Simulation summary

Calculations on MnCo4Al2In in Pmmm with DFT (PBEsol) (remark: without LO-TO splitting) yield a highest zone-center phonon frequency of 347 cm⁻¹.

With DFT (PBEsol), we obtain for Pt5TiP in P4/mmm, No. 123 (under +0.75% shear between [110] and [001]) (remark: without LO-TO splitting) a highest zone-center phonon frequency of 355 cm⁻¹.

Calculations on SrGeF6 in R-3m with PET-MAD-S 1.6+D3(BJ) (machine-learned potential) (remark: without LO-TO splitting) yield a highest zone-center phonon frequency of 643 cm⁻¹.

With DFT (r2SCAN), we obtain for CsZnGaF6 in P312 (remark: without LO-TO splitting) a highest zone-center phonon frequency of 519 cm⁻¹.